DFT results

r²SCAN run on hexagonal Hf2In2N in P6_3/mmc, He in an interstitial position finished: binding energy for single-He insertion = -1.97 eV, relaxation volume of one He interstitial = 6.8 Å³, net spin moment change of the simulation cell after inserting one helium atom = 0.00 μB
G₀W₀@r²SCAN run on monoclinic TiSn3O8 in P2 finished: calculated difference between the direct and fundamental G0W0 band gaps without excitonic effects = 0.05 eV
GGA-PBEsol run on trigonal TaMoC in P-3m1 finished: formation energy per atom = -0.42 eV atom⁻¹
r²SCAN run on tetragonal Mn2Fe3Co4Pd9 in P4/mmm, (001)-oriented surface finished: surface energy σ = 1.64 J/m²